{"formula": "SbAsSe4", "sg": "Cm, no. 8", "xc": "HSE06+D3(BJ)", "remark": "doubtful: it includes the strain energy of another functional's geometry", "mixing enthalpy with respect to C2/m AsSe2 and C2/m SbSe2 [meV atom⁻¹]": 11.29}